Computed values

DFT (r2SCAN) predicts that the point defect $\mathrm{Zn_{i}}$ in rhombohedral Hf$_2$Al$_4$C$_5$ (hafnium aluminum carbide) in R$\bar{3}$m (remark: with one Al atom pushed out of its site, with the framework broken) has a binding energy of one added Zn atom of -1.49 eV.

DFT (r2SCAN) predicts that the point defect $\mathrm{Zn_{i}}$ in monoclinic Gd$_2$Si$_2$O$_7$ in P2$_1$/c has a binding energy of one added Zn atom of -4.27 eV, a voltage for one added Zn atom of -2.13 V, a volume that one added Zn atom takes up of 33.5 Å³ and a change of the cell's net moment with one Zn atom added of 0.00 μB.